Computed values

Formula	Symmetry	System	Theory	Remark	Result
Tl8C4Te2SeS	R3m	-	PBE+D3	doubtful: it includes the strain energy of another functional's geometry	energy of mixing from Tl4C2TeSe and Tl4C2TeS in the R3m structure 0.053 meV/atom
ordered AlAs0.5Sb0.5	P3m1	(11-20) surface, 6.3 Å film	r²SCAN	-	surface energy 0.7 J/m2